Computed values

ωB97X-D3(BJ) run on gaseous HiPr-amd, name: N,N'-diisopropylacetamidine finished: Hirshfeld q_min(CH3) = 0.00 e, most positive Hirshfeld fragment charge of any CH3 unit = 0.05 e, Hirshfeld charge on the C atom not bonded to H = 0.10 e, Hirshfeld charge on the N atom not bonded to H = -0.23 e, Hirshfeld q_min(CH) = 0.03 e, most positive Hirshfeld fragment charge of any CH unit = 0.06 e